| Crystal | System | Theory | Remark | Result |
|---|---|---|---|---|
| O interstitial near the amorphous Al2O3/amorphous In3GaZn2O8 interface | 3.6 Å into the amorphous Al2O3 from interface 1, bonded to 1 Al + 1 In + 1 O at charge +1, bonded to 3 Al at charge -2 | HISS | one site in one model; a metastable level in HSE06; not converged with the cell's size; the same calculation in HSE06 missed its lab check | E(0/-1) − E_V, with E_V of amorphous In3GaZn2O8 2.38 eV; E(-1/-2) − E_V, with E_V of amorphous In3GaZn2O8 2.18 eV |
| indium on the hafnium site near the interface of a-HfO2 on a-In3GaZn2O8 | a-In3GaZn2O8 side, 0.0 Å from interface 1, site with 6 O nearest neighbors | DFT-r2SCAN | one site in one model; a metastable level in HSE06; the glass itself may hold the carrier; involves a charge at which the stack's own anions bond to each other; the same calculation in HSE06 missed its lab check | E(+1/0) − E_V, with E_V of amorphous In3GaZn2O8 0.46 eV |